Task: estimate the r2SCAN+rVV10 result for tetragonal radium indium aluminum selenide RaInAlSe4 [P4/nbm, no. 125].
Answer: theoretical energy gap 2.3 eV

Q: What does HSE give for spinel CdY2S4 [Fd-3m, no. 227]?
A: The theoretical energy gap is 2.1 eV.

Task: estimate the HSE result for monoclinic Pb2NaIO6 [P2_1/c, no. 14].
Answer: theoretical energy gap 4.4 eV

Task: estimate the HSE result for hexagonal barium tantalum oxide Ba4Ta2O9 [P-62m, no. 189].
Answer: theoretical energy gap 5.1 eV